Formula; Space group; System; Functional; Remark; Result
beta-Ga₂O₃; C2/m; selenium substitutional on oxygen, 4i Wyckoff site, 3 Ga neighbours, mean distance 1.91 Å; r²SCAN with HSE06 band edges; -; "ZPL (e⁻ capture at q = +2) 2.49 eV; relaxation energy for electron capture in charge state +2 2.28 eV; average phonon energy for electron capture in charge state +2 39 meV; Huang–Rhys factor S (lower bound, electron capture, q = +2) 58.8; classical barrier for electron capture by multiphonon emission at a center of charge +2 0.01 eV"
BN; F-43m; interstitial O; r²SCAN with HSE06 band edges; a lower state may be missing; "ZPL (e⁻ capture at q = +1) 4.18 eV; relaxation energy for electron capture in charge state +1 0.58 eV; average phonon energy for electron capture in charge state +1 148 meV; Huang–Rhys factor S (lower bound, electron capture, q = +1) 3.9; classical barrier for electron capture by multiphonon emission at a center of charge +1 5.54 eV; emission FWHM at 300 K for electron capture in charge state +1 0.69 eV"
3C-SiC; F4̄3m; rhenium substitutional on carbon; DD-RSH-CAM; -; "ZPL (e⁻ capture at q = +2) 1.59 eV; relaxation energy for electron capture in charge state +2 0.30 eV; average phonon energy for electron capture in charge state +2 75 meV; Huang–Rhys factor S (lower bound, electron capture, q = +2) 4.1; classical barrier for electron capture by multiphonon emission at a center of charge +2 1.38 eV; luminescence band maximum for radiative capture of an electron by the defect with charge +2 1.29 eV"
α-Al₂O₃; R3̄c; calcium substitutional on aluminum; r²SCAN with HSE06 band edges + a polaron self-interaction correction; this method missed its lab check on levels; "ZPL (e⁻ capture at q = 0) 6.26 eV; relaxation energy for electron capture in charge state 0 1.57 eV; average phonon energy for electron capture in charge state 0 88 meV; Huang–Rhys factor S (lower bound, electron capture, q = 0) 17.7; classical barrier for electron capture by multiphonon emission at a center of charge 0 3.51 eV; emission FWHM at 300 K for electron capture in charge state 0 0.91 eV"
2H-WS2; P63/mmc; La on W's site; r²SCAN+rVV10 with HSE06 band edges; "the carriers may be the host's own; not converged with the cell's size; this method missed its lab check on levels"; "ZPL (e⁻ capture at q = 0) 1.17 eV; relaxation energy for electron capture in charge state 0 0.03 eV; emission FWHM at 300 K for electron capture in charge state 0 0.10 eV"
B-Ta2O5; C2/c; F on O's site, on the 8f site with 2 Ta neighbours at a mean 1.92 Å; hybrid DFT (HSE06); this method missed its lab check on levels; "0–0 transition energy for hole capture starting from charge state 0 4.53 eV; structural relaxation energy after a defect of charge 0 captures a hole 0.69 eV; mean phonon energy ħω for hole capture at q = 0 88 meV; lower bound on the electron–phonon coupling strength (Huang–Rhys S) for hole capture at defect charge 0 7.9; classical hole capture barrier from the configuration coordinate diagram (initial charge 0) 5.30 eV; vertical emission energy for radiative hole capture by the 0 state 3.84 eV"
rock-salt MgO; -; rhenium substitutional on magnesium; r²SCAN with HSE06 band edges; -; "0–0 transition energy for hole capture starting from charge state +1 3.61 eV; structural relaxation energy after a defect of charge +1 captures a hole 1.21 eV; mean phonon energy ħω for hole capture at q = +1 78 meV; lower bound on the electron–phonon coupling strength (Huang–Rhys S) for hole capture at defect charge +1 15.4; classical hole capture barrier from the configuration coordinate diagram (initial charge +1) 1.19 eV; emission FWHM at 300 K for hole capture in charge state +1 0.76 eV"
monoclinic ordered Ga₀.₁₂₅Al₀.₈₇₅N; Cm; platinum substitutional on aluminum, ordered-alloy cell, site 2a, N coordination number 4, mean interatomic distance to these N atoms 1.90 Å; DD-RSH-CAM; -; "0–0 transition energy for hole capture starting from charge state -1 3.33 eV; structural relaxation energy after a defect of charge -1 captures a hole 0.74 eV; mean phonon energy ħω for hole capture at q = -1 65 meV; lower bound on the electron–phonon coupling strength (Huang–Rhys S) for hole capture at defect charge -1 11.5; classical hole capture barrier from the configuration coordinate diagram (initial charge -1) 2.25 eV; vertical emission energy for radiative hole capture by the -1 state 2.58 eV"
cubic AlSb; F4̄3m; silicon interstitial defect; hybrid DFT (HSE06); "a lower state may be missing; a charge may not be stable; this method missed its lab check on levels"; "0–0 transition energy for hole capture starting from charge state 0 0.95 eV; structural relaxation energy after a defect of charge 0 captures a hole 0.29 eV; mean phonon energy ħω for hole capture at q = 0 25 meV; lower bound on the electron–phonon coupling strength (Huang–Rhys S) for hole capture at defect charge 0 11.5; classical hole capture barrier from the configuration coordinate diagram (initial charge 0) 0.38 eV; vertical emission energy for radiative hole capture by the 0 state 0.66 eV"
monoclinic ZrO₂; -; tantalum interstitial defect; DD-RSH-CAM; "a lower state may be missing; an unsure finite-size correction; this method missed its lab check on levels"; "ZPL (e⁻ capture at q = +5) 3.35 eV; relaxation energy for electron capture in charge state +5 1.04 eV; average phonon energy for electron capture in charge state +5 73 meV; Huang–Rhys factor S (lower bound, electron capture, q = +5) 14.4; classical barrier for electron capture by multiphonon emission at a center of charge +5 1.27 eV; luminescence band maximum for radiative capture of an electron by the defect with charge +5 2.30 eV"
2H-WSe₂; -; palladium substitutional on tungsten; r²SCAN+rVV10 with HSE06 band edges; -; "0–0 transition energy for hole capture starting from charge state -1 0.78 eV; structural relaxation energy after a defect of charge -1 captures a hole 0.07 eV; emission FWHM at 300 K for hole capture in charge state -1 0.14 eV"
InAl7N8; Cm; O on N's site, an ordered alloy, on the 4b site with 3 Al + 1 In neighbours at a mean 1.92 Å; DD-RSH-CAM; "a lower state may be missing; a charge may not be stable; this method missed its lab check on levels"; "0–0 transition energy for hole capture starting from charge state 0 4.74 eV; structural relaxation energy after a defect of charge 0 captures a hole 1.10 eV; mean phonon energy ħω for hole capture at q = 0 68 meV; lower bound on the electron–phonon coupling strength (Huang–Rhys S) for hole capture at defect charge 0 16.3; classical hole capture barrier from the configuration coordinate diagram (initial charge 0) 3.00 eV; vertical emission energy for radiative hole capture by the 0 state 3.64 eV"
alpha-Si₃N₄; -; boron interstitial defect; r²SCAN with HSE06 band edges; a lower state may be missing; "0–0 transition energy for hole capture starting from charge state -1 3.53 eV; structural relaxation energy after a defect of charge -1 captures a hole 0.78 eV; emission FWHM at 300 K for hole capture in charge state -1 0.72 eV"
zinc-blende AlP; F4̄3m; boron interstitial defect; DD-RSH-CAM; "a lower state may be missing; a charge may not be stable; this method missed its lab check on levels"; "ZPL (e⁻ capture at q = +2) 1.79 eV; relaxation energy for electron capture in charge state +2 0.68 eV; luminescence band maximum for radiative capture of an electron by the defect with charge +2 1.11 eV; emission FWHM at 300 K for electron capture in charge state +2 0.46 eV"
rhombohedral ZnInGaO₄; R3m; rhenium substitutional on gallium; DD-RSH-CAM; -; "ZPL (e⁻ capture at q = +3) 2.65 eV; relaxation energy for electron capture in charge state +3 1.02 eV; average phonon energy for electron capture in charge state +3 90 meV; Huang–Rhys factor S (lower bound, electron capture, q = +3) 11.3; classical barrier for electron capture by multiphonon emission at a center of charge +3 0.65 eV; luminescence band maximum for radiative capture of an electron by the defect with charge +3 1.63 eV"
wurtzite GaN; -; argon interstitial defect; r²SCAN with HSE06 band edges; "the carriers may be the host's own; a lower state may be missing"; "ZPL (e⁻ capture at q = +1) 1.75 eV; relaxation energy for electron capture in charge state +1 0.92 eV; average phonon energy for electron capture in charge state +1 63 meV; Huang–Rhys factor S (lower bound, electron capture, q = +1) 14.6; classical barrier for electron capture by multiphonon emission at a center of charge +1 0.18 eV; emission FWHM at 300 K for electron capture in charge state +1 0.62 eV"
anatase TiO2; I41/amd; Sn on Ti's site; DD-RSH-CAM; a charge may not be stable; "ZPL (e⁻ capture at q = +1) 3.33 eV; relaxation energy for electron capture in charge state +1 1.48 eV; average phonon energy for electron capture in charge state +1 61 meV; Huang–Rhys factor S (lower bound, electron capture, q = +1) 24.2; classical barrier for electron capture by multiphonon emission at a center of charge +1 0.57 eV; luminescence band maximum for radiative capture of an electron by the defect with charge +1 1.84 eV"
zinc-blende BP; -; chromium interstitial defect; r²SCAN with HSE06 band edges; a lower state may be missing; "ZPL (e⁻ capture at q = +1) 1.21 eV; relaxation energy for electron capture in charge state +1 0.09 eV; average phonon energy for electron capture in charge state +1 59 meV; Huang–Rhys factor S (lower bound, electron capture, q = +1) 1.5; classical barrier for electron capture by multiphonon emission at a center of charge +1 3.46 eV; emission FWHM at 300 K for electron capture in charge state +1 0.19 eV"
ferroelectric LiNbO₃; -; tungsten substitutional on niobium; hybrid DFT (HSE06); "a less sure level; a charge may not be stable"; "0–0 transition energy for hole capture starting from charge state 0 4.33 eV; structural relaxation energy after a defect of charge 0 captures a hole 1.03 eV; mean phonon energy ħω for hole capture at q = 0 85 meV; lower bound on the electron–phonon coupling strength (Huang–Rhys S) for hole capture at defect charge 0 12.1; classical hole capture barrier from the configuration coordinate diagram (initial charge 0) 2.67 eV; vertical emission energy for radiative hole capture by the 0 state 3.31 eV"
bixbyite In₂O₃; Ia3̄; manganese substitutional on indium, at the 24d position, 6 × O at ⟨d⟩ = 2.19 Å; r²SCAN with HSE06 band edges; "the carriers may be the host's own; a charge may not be stable; this method missed its lab check on levels"; "ZPL (e⁻ capture at q = +2) 2.12 eV; relaxation energy for electron capture in charge state +2 0.70 eV; average phonon energy for electron capture in charge state +2 65 meV; Huang–Rhys factor S (lower bound, electron capture, q = +2) 10.9; classical barrier for electron capture by multiphonon emission at a center of charge +2 0.71 eV; emission FWHM at 300 K for electron capture in charge state +2 0.55 eV"
zinc-blende InP; -; carbon interstitial defect; hybrid DFT (HSE06); "a lower state may be missing; this method missed its lab check on levels"; "0–0 transition energy for hole capture starting from charge state 0 0.83 eV; structural relaxation energy after a defect of charge 0 captures a hole 0.41 eV; vertical emission energy for radiative hole capture by the 0 state 0.42 eV; emission FWHM at 300 K for hole capture in charge state 0 0.40 eV"
2H-MoS2; P63/mmc; interstitial Cu; DD-RSH-CAM; "a lower state may be missing; this method missed its lab check on levels"; "0–0 transition energy for hole capture starting from charge state 0 1.22 eV; structural relaxation energy after a defect of charge 0 captures a hole 0.06 eV; vertical emission energy for radiative hole capture by the 0 state 1.16 eV; emission FWHM at 300 K for hole capture in charge state 0 0.13 eV"
alpha-BeO; -; copper interstitial defect; r²SCAN with HSE06 band edges; "a lower state may be missing; the carriers may be the host's own"; "0–0 transition energy for hole capture starting from charge state -1 7.36 eV; structural relaxation energy after a defect of charge -1 captures a hole 1.84 eV; mean phonon energy ħω for hole capture at q = -1 87 meV; lower bound on the electron–phonon coupling strength (Huang–Rhys S) for hole capture at defect charge -1 21.2; classical hole capture barrier from the configuration coordinate diagram (initial charge -1) 4.14 eV; emission FWHM at 300 K for hole capture in charge state -1 0.98 eV"
C-type Dy₂O₃; -; tungsten substitutional on dysprosium, Wyckoff 8a site, 6-fold coordinated by O, mean neighbour distance 2.28 Å; r²SCAN with HSE06 band edges; -; "0–0 transition energy for hole capture starting from charge state +2 2.74 eV; structural relaxation energy after a defect of charge +2 captures a hole 1.06 eV; mean phonon energy ħω for hole capture at q = +2 72 meV; lower bound on the electron–phonon coupling strength (Huang–Rhys S) for hole capture at defect charge +2 14.7; classical hole capture barrier from the configuration coordinate diagram (initial charge +2) 0.67 eV; emission FWHM at 300 K for hole capture in charge state +2 0.69 eV"